Computed values

## Mg6ZrS8 in No. 225
HSE results
remark: doubtful: it includes the strain energy of another functional's geometry
formation energy per atom: -1.58 eV/atom

## InSb3N2As2 in No. 156
r²SCAN results
formation energy per atom: 0.39 eV/atom

## CsRbS in No. 216
HSE results
formation energy per atom: -1.07 eV/atom

## SnPbSi in No. 156
GGA-PBEsol results
formation energy per atom: 0.27 eV/atom

## ordered InAs0.8Sb0.2 in No. 160
GGA-PBEsol results
formation energy per atom: -0.16 eV/atom

## SnNbGe2 in Pmc21
HSE results
formation energy per atom: 0.00 eV/atom

## Nb4Mo3Ir in No. 47
r²SCAN results
formation energy per atom: -0.27 eV/atom

## Mn2FeIn in F-43m
RPA@PBEsol results
remark: not the ground state; doubtful: it includes the strain energy of another functional's geometry
formation energy per atom: 0.23 eV/atom

## ScHfN2 in R-3m
r²SCAN results
formation energy per atom: -2.12 eV/atom

## Hf4RhPd in No. 123
r²SCAN+SOC results
formation energy per atom: -0.58 eV/atom

## Ni2CuTi in No. 139
GGA-PBEsol results
formation energy per atom: -0.37 eV/atom

## Sr2FeO2Cl2 in I4/mmm
optB86b-vdW results
remark: doubtful: it includes the strain energy of another functional's geometry
formation energy per atom: -2.39 eV/atom

## Au2ZnSnTe4 in No. 121
GGA-PBEsol results
formation energy per atom: -0.11 eV/atom

## Pb6S2Te3Se in No. 8
GGA-PBEsol results
formation energy per atom: -0.45 eV/atom

## InSb3Se2Te4 in No. 160
r²SCAN+D3(BJ) results
formation energy per atom: -0.26 eV/atom

## NbSn2PtTe8 in No. 10
LDA results
remark: doubtful: it relaxed to a cell whose proportions differ from the given one's by over 8%
formation energy per atom: -0.20 eV/atom